Calculated properties

orthorhombic ScHfAg (Pnma, orthorhombic) was studied in MACE-MPA-0 (machine-learned potential), where its shear modulus (Hill average) equals 37.93 GPa, its Young's modulus (Hill average) equals 98.66 GPa, its Poisson's ratio (Hill average) equals 0.300, its longitudinal speed of sound in a polycrystal equals 3.908 km/s, its transverse speed of sound in a polycrystal equals 2.087 km/s and its elastic Debye temperature equals 251.3 K.
Within r2SCAN+D3(BJ), triclinic K2Cu3Ge5O14 (P-1, triclinic) is found to have a largest spin moment on one atom of 0.690 μB.
A neutral Cr vacancy in ZnB2CrO6 (R-3) (40-atom cell) was studied in PBEsol+DMFT, where its largest lasting moment of a d shell in the paramagnet equals 2.606 μB and its largest instantaneous moment of a d shell equals 2.900 μB.
Within HISS, Ti substituting for Y (site 3 of 3) in MgY2Zn3 (P-3m1) (1 in 12) is found to have a density of states within about 0.4 eV of the Fermi level of 0.396 states/eV per atom.